{"formula": "bond scission in SiH2Cl2* yielding SiHCl2* + H* on Si-terminated NbSi2(10-12) after adsorption of an additional 13.7 Si atoms nm⁻²", "case": "surface cell area 1.53 nm²", "xc": "r²SCAN+rVV10//rev-vdW-DF2", "remark": "the same calculation in rev-vdW-DF2 missed its lab check on clean surfaces' barriers; the surface itself rearranges; the layer has a lower arrangement that the search missed", "reverse activation barrier from the separately adsorbed products [eV]": 1.75}
{"formula": "11.6 HCl nm⁻² on initially bare hexagonal La2O3(0001)", "case": "1.20 nm² surface cell", "xc": "r²SCAN+rVV10", "remark": "a rebuilt layer, which a real surface needn't reach; from a provisional projection", "mean H-O ICOHP (added H bonded to 1 O) [eV]": -9.39, "mean H-O bond order ICOBI (added H bonded to 1 O)": 0.78}
{"formula": "the reaction W((CH3)3CN)2(N(CH3)2)2(g) + 12 HCHO(g) → W(s) + 6 C2H2(g) + 12 CO(g) + 21 H2(g) + 2 N2(g)", "xc": "RPBE//rev-vdW-DF2", "remark": "this method missed its lab check, putting depositions too far uphill", "electronic reaction energy [eV]": 22.02, "reaction free energy with each gas at 1 bar (200 °C) [eV]": -0.46, "reaction free energy with each gas at 1 bar (300 °C) [eV]": -4.18, "reaction free energy with each gas at 1 bar (400 °C) [eV]": -7.95}
{"formula": "interstitial Cs in porous organosilicate glass (SiCOH) (methyl:Si ratio 2:3)", "case": "net charge +1, mean of the cells", "xc": "PBEsol on r²SCAN geometries", "remark": "not checked against measurements; the glass is a bond-switching model; a saddle is unconfirmed", "barrier to migrate 10 Å from its lowest site [eV]": 0.54}
{"formula": "amorphous ternary oxide containing gallium and zinc in a mole ratio of 1 to 2", "case": "hydroxyl's O at interstitial H (charge +1)", "xc": "r²SCAN with half a core hole", "remark": "such values missed their lab check; a learned potential made the glass; most sites include a lasting rearrangement of the glass", "shift of the centroid of the O K-edge absorption (relative to the same atom without the defect, mean over the 3 sites where it's bonded to 2 Zn) [eV]": 1.45, "shift of the centroid of the O K-edge absorption (relative to the same atom without the defect, mean over the 9 sites where it's bonded to 3 Zn) [eV]": 1.30}
{"formula": "amorphous oxide with a metal composition of In:Ga:Zn = 2:3:1", "case": "O atom (bonded to 3 In and 1 Ga at 1.95 to 2.32 Å), melt-quench model no. 4, without defects", "xc": "LAK on r²SCAN geometries", "remark": "such values missed their lab check; a learned potential made the glass; the sign means little, as η is near 1", "quadrupole coupling C_Q of ¹⁷O [MHz]": 3.28}
{"formula": "hydroxylated bixbyite Y2O3(111) surface with 3.1 bridging OH groups per nm²", "case": "Cl atom (in Cl3Ti; bonded to Ti, and to 2 Y of the surface; one of 2 alike) of the adsorbed product of the step O-H* + TiCl4 → O-TiCl3* + HCl, coverage 0.52 × 10¹⁴ cm⁻²", "xc": "r²SCAN+rVV10", "remark": "the product may have lower forms", "bond length Cl-Ti [Å]": 2.44, "shortest bond length Cl-Y (to the surface) [Å]": 2.98, "longest bond length Cl-Y (to the surface) [Å]": 3.11, "height above the adsorbate-free surface's top heavy atom [Å]": 0.8}
{"formula": "Si–N bond cleavage in the silicon nitride cluster model Si(NH2)(OH)2-NHSiH3 by F⁻ with NH4⁺ in aqueous solution", "case": "associative reaction path, 1 M etchant as a preformed complex, 3 added explicit waters", "xc": "ωB97M-V/SMD//B3LYP-D4", "remark": "this method missed its lab check", "Gibbs energy of the product complex relative to the separated reactants (25 °C) [kJ/mol]": -42.9}
{"formula": "SnCl2 + PH3 → Sn(PH2)Cl + HCl (gas-phase protonolysis)", "xc": "r²SCAN-D4//ωB97X-D3(BJ)", "reaction enthalpy at 298 K [kJ/mol]": 92.2}
{"formula": "InN", "sg": "P63mc, no. 186", "case": "mode I cleavage on (10-10), WZ, layer spacing at cut 2.05 Å, both faces In–N terminated", "xc": "r2SCAN", "rigid separation energy (at a rigid opening of 0.15 Å) [J/m²]": 0.133, "rigid separation energy (at a rigid opening of 0.3 Å) [J/m²]": 0.431, "rigid separation energy (at a rigid opening of 0.45 Å) [J/m²]": 0.796, "rigid separation energy (at a rigid opening of 0.6 Å) [J/m²]": 1.169, "rigid separation energy (at a rigid opening of 0.8 Å) [J/m²]": 1.633, "rigid separation energy (at a rigid opening of 1.05 Å) [J/m²]": 2.117}
{"formula": "the reaction NiHCl* → NiCl* + H* on Al-terminated Ni2Al3(10-11)", "xc": "rev-vdW-DF2", "Ni-H distance in the transition state (breaking bond) [Å]": 2.91, "magnitude of the transition state's imaginary frequency (rigid slab) [cm-1]": 256, "net Bader charge on the adsorbate in the transition state [e]": -2.92, "zero-point correction to the forward barrier [eV]": -0.06}
{"formula": "the reaction Rh(acac)(cod)* → Rh(cod)* + acac* on Rh(111) precovered with 2.5 CH3 per nm²", "case": "1.57 nm² cell, acac: acetylacetonate, cod: 1,5-cyclooctadiene", "xc": "harmonic transition-state theory on optB88-vdW//rev-vdW-DF2", "remark": "the same calculation in rev-vdW-DF2 missed its lab check on clean surfaces' barriers; the layer rearranges into a higher form than its reference, and a lower one may exist; the search may have missed a lower arrangement of the layer; DFT didn't follow the whole path; may be too fast, as any rise to the separated fragments isn't counted", "log10 of the forward rate constant in s⁻¹ (200 °C)": 7.9, "log10 of the forward rate constant in s⁻¹ (300 °C)": 8.9, "log10 of the forward rate constant in s⁻¹ (400 °C)": 9.6}
{"formula": "OH/H-terminated Si(100)-(2×1) (one of each per dimer, all OH on the same side of the dimer row)", "case": "band of the Si-O stretch of O bonded to Mo and Si (mixed with the Mo-O stretch of O bonded to Mo and Si; one mode per cell) at the reacting site after the step O-H* + MoO2Cl2 → O-MoO2Cl* + HCl, cell area 1.2 nm²", "xc": "r²SCAN+rVV10", "remark": "the product may have lower forms", "mean length of the stretching bonds [Å]": 1.683, "Cartesian force constant between the bond's two atoms (along the bond) [eV/Å²]": 17.4, "share of the named motion in the band [%]": 49}
{"formula": "diffusion of the interstitial N along the coincidence interface of Al3Sc(111) with Ta-terminated WC-type TaN(0001)", "case": "surface cell ratio 1:4, misorientation 0°, ε1 = -1.6% and ε2 = -1.6% in TaN", "xc": "r2SCAN", "remark": "this method missed its lab check; an idealized interface", "segregation energy from the same defect in bulk Al3Sc (negative if bound) [eV]": -0.40}
{"formula": "initially bare NiSi(010) surface (Pnma, shortest axis b) at an adsorbed N coverage of 7.1 nm⁻²", "case": "reaction NH3(g) → N(surface) + 3/2 H2(g), 1.13 nm² surface cell", "xc": "rev-vdW-DF2//r²SCAN+rVV10", "remark": "not checked against measurements; a rebuilt layer, which a real surface needn't reach; the starting surface has a lower form", "mean reaction energy (from zero up to this coverage) [eV]": -0.19}
{"formula": "TiSi2", "sg": "Cmcm, no. 63", "case": "palladium interstitial", "xc": "optB86b-vdW on r²SCAN geometries", "remark": "not checked against measurements", "solution energy (against bulk Pd) [eV]": 1.61}